Simulation summary

## cubic Nb3Hf (space group Fm-3m)
TPSS results
cell volume per atom: 18.7 A^3/atom